Calculated properties

Crystal & Case & Theory & Remark & Binding energy with respect to atomic Cl (positive = exothermic binding), q = +1 → +1 [eV] & Binding energy with respect to atomic Cl (positive = exothermic binding), q = 0 → 0 [eV] & Eb vs. free Cl atom (EF = Ev + Eg/2 in Al0.25Ga0.75N, > 0 if bound) [eV] & Binding energy with respect to free atomic chlorine for a Fermi level at the Al0.25Ga0.75N conduction-band edge (positive means favourable) [eV] \\
\hline
a Ga dangling bond (backed by three N) with added Cl near the interface of Al2O3 on Al0.25Ga0.75N(0001) & 0.8 Å into the Al0.25Ga0.75N from interface 1, the Ga face, (0001), of Al0.25Ga0.75N against Al2O3 & HISS & one site in one model; the site was built around H, so may be tight; a lower structure may be missing; not checked against measurements & -0.05 & 3.07 & 1.89 & 2.47 \\